Relaxed structures from a DFT study of B at the Σ11 (332)[1-10] symmetric tilt grain boundary in bcc W

They can include metastable forms and reference structures, such as a clean host or a free molecule. Learned potentials proposed many of the starting structures, and made any amorphous part.

A bicrystal and its third vector (W152), relaxed in r2SCAN:
152
Lattice="8.9633 5.2552 0 -8.9633 5.2552 0 0 0 26.1864" pbc="T T T"
W 0.1 1.087 0.638
W -4.381 6.342 0.638
W 0.1 6.342 0.638
W 4.582 6.342 0.638
W -6.627 4.924 0.996
W -2.145 4.924 0.996
W 2.337 4.924 0.996
W 6.818 4.924 0.996
W -4.334 3.473 1.906
W 0.147 3.473 1.906
W 4.629 3.473 1.906
W 0.147 8.728 1.906
W -2.101 2.031 2.468
W 2.381 2.031 2.468
W -2.101 7.287 2.468
W 2.381 7.287 2.468
W 0.133 0.594 3.193
W -4.349 5.85 3.193
W 0.133 5.85 3.193
W 4.614 5.85 3.193
W -6.58 4.416 3.821
W -2.099 4.416 3.821
W 2.383 4.416 3.821
W 6.865 4.416 3.821
W -4.342 2.988 4.54
W 0.14 2.988 4.54
W 4.622 2.988 4.54
W 0.14 8.244 4.54
W -2.101 1.553 5.19
W 2.38 1.553 5.19
W -2.101 6.808 5.19
W 2.38 6.808 5.19
W 0.143 0.118 5.867
W -4.339 5.373 5.867
W 0.143 5.373 5.867
W 4.625 5.373 5.867
W -6.58 3.941 6.547
W -2.098 3.941 6.547
W 2.383 3.941 6.547
W -2.098 9.197 6.547
W 0.143 2.509 7.226
W -4.339 7.765 7.226
W 0.143 7.765 7.226
W 4.625 7.765 7.226
W -6.583 6.329 7.904
W -2.101 6.329 7.904
W 2.38 6.329 7.904
W 6.862 6.329 7.904
W -4.342 4.894 8.553
W 0.14 4.894 8.553
W 4.622 4.894 8.553
W 0.14 10.15 8.553
W -2.099 3.467 9.272
W 2.383 3.467 9.272
W -2.099 8.722 9.272
W 2.383 8.722 9.272
W 0.133 2.033 9.901
W -4.349 7.288 9.901
W 0.133 7.288 9.901
W 4.614 7.288 9.901
W -6.582 5.851 10.625
W -2.101 5.851 10.625
W 2.381 5.851 10.625
W 6.862 5.851 10.625
W -4.334 4.41 11.188
W 0.147 4.41 11.188
W 4.629 4.41 11.188
W 0.147 9.665 11.188
W -2.145 2.959 12.097
W 2.337 2.959 12.097
W -2.145 8.214 12.097
W 2.337 8.214 12.097
W 0.1 1.541 12.455
W -4.381 6.796 12.455
W 0.1 6.796 12.455
W 4.582 6.796 12.455
W -4.582 4.169 13.731
W -0.1 4.169 13.731
W 4.381 4.169 13.731
W -0.1 9.424 13.731
W -6.818 5.587 14.089
W -2.337 5.587 14.089
W 2.145 5.587 14.089
W 6.627 5.587 14.089
W -0.147 1.783 14.999
W -4.629 7.038 14.999
W -0.147 7.038 14.999
W 4.334 7.038 14.999
W -2.381 3.224 15.561
W 2.101 3.224 15.561
W -2.381 8.479 15.561
W 2.101 8.479 15.561
W -4.614 4.661 16.286
W -0.133 4.661 16.286
W 4.349 4.661 16.286
W -0.133 9.916 16.286
W -6.865 6.095 16.914
W -2.383 6.095 16.914
W 2.099 6.095 16.914
W 6.58 6.095 16.914
W -0.14 2.267 17.634
W -4.622 7.522 17.634
W -0.14 7.522 17.634
W 4.342 7.522 17.634
W -2.38 3.702 18.283
W 2.101 3.702 18.283
W -2.38 8.957 18.283
W 2.101 8.957 18.283
W -4.625 5.137 18.96
W -0.143 5.137 18.96
W 4.339 5.137 18.96
W -0.143 10.392 18.96
W 2.098 1.314 19.64
W -2.383 6.569 19.64
W 2.098 6.569 19.64
W 6.58 6.569 19.64
W -4.625 2.746 20.319
W -0.143 2.746 20.319
W 4.339 2.746 20.319
W -0.143 8.001 20.319
W -6.862 4.181 20.997
W -2.38 4.181 20.997
W 2.101 4.181 20.997
W 6.583 4.181 20.997
W -0.14 0.361 21.646
W -4.622 5.616 21.646
W -0.14 5.616 21.646
W 4.342 5.616 21.646
W -2.383 1.788 22.366
W 2.099 1.788 22.366
W -2.383 7.043 22.366
W 2.099 7.043 22.366
W -4.614 3.222 22.994
W -0.133 3.222 22.994
W 4.349 3.222 22.994
W -0.133 8.477 22.994
W -6.862 4.659 23.719
W -2.381 4.659 23.719
W 2.101 4.659 23.719
W 6.582 4.659 23.719
W -0.147 0.845 24.281
W -4.629 6.1 24.281
W -0.147 6.1 24.281
W 4.334 6.1 24.281
W -2.337 2.296 25.191
W 2.145 2.296 25.191
W -2.337 7.551 25.191
W 2.145 7.551 25.191
W -4.582 3.714 25.549
W -0.1 3.714 25.549
W 4.381 3.714 25.549
W -0.1 8.969 25.549

A bicrystal and its third vector (W38), relaxed in r2SCAN:
{"group": "P2_12_12", "cell": {"a": 5.255, "b": 26.189, "c": 4.482}, "sites": [["W", "2b", 0, 0.5, 0.47], ["W", "4c", 0.0416, 0.2256, 0.0212], ["W", "4c", 0.0457, 0.9482, 0.5293], ["W", "4c", 0.0882, 0.3228, 0.969], ["W", "4c", 0.0906, 0.604, 0.4701], ["W", "4c", 0.1363, 0.1281, 0.028], ["W", "4c", 0.137, 0.8442, 0.5295], ["W", "4c", 0.1809, 0.4233, 0.9706], ["W", "4c", 0.1879, 0.7119, 0.4797], ["W", "4c", 0.2273, 0.026, 0.0301]]}
